1. antifluorite disodium telluride, (110) surface plane, d_slab = 10.2 Å: rSCAN electron affinity 2.37 eV
2. C15 YIr2 (Fd-3m), neutral H interstitial, 24-atom cell: DFT-r2SCAN largest shift of a host atom 0.090 Å